Calculated properties

Q: What does PBEsol give for Fe2Ca3O5 (space group No. 71) (remark: doubtful: two programs disagree under PBEsol)?
A: The net magnetization is 0.48 μ_B/atom.

Task: estimate the HSE06 result for RuCaBa2Se6 (space group No. 87).
Answer: net magnetization 0.00 μ_B/atom

Q: What does r2SCAN give for MoTi5N6 (space group No. 189) (in the W5MoN6 lattice)?
A: The net magnetization is 0.29 μ_B/atom.

Task: estimate the PBEsol+SOC result for HfCuO3 (space group No. 161).
Answer: net magnetization 0.19 μ_B/atom

Q: What does LDA give for Fe7Pd (space group Im-3m)?
A: The net magnetization is 2.35 μ_B/atom.

Task: estimate the WC result for V3TiC2 (space group No. 156) (in the TiTa3C2 lattice).
Answer: net magnetization 0.10 μ_B/atom

Task: estimate the r2SCAN result for VSrO2 (space group No. 12).
Answer: net magnetization 0.00 μ_B/atom

Q: What does SCAN give for MnSi2 (space group P4/mmm)?
A: The net magnetization is 0.28 μ_B/atom.

Q: What does LDA give for CoPt5Ni2 (space group I4/mmm)?
A: The net magnetization is 0.57 μ_B/atom.

Q: What does PBEsol give for Co8Lu3Yb (space group No. 115) (remark: doubtful)?
A: The net magnetization is 0.69 μ_B/atom.

Task: estimate the PBEsol+SOC result for AlIrCoTa (space group No. 47).
Answer: net magnetization 0.14 μ_B/atom

Q: What does WC give for Fe3N2 (space group No. 139) (+1.5% [100] uniaxial strain, lateral dimensions fixed) (remark: not the ground state)?
A: The net magnetization is 0.00 μ_B/atom.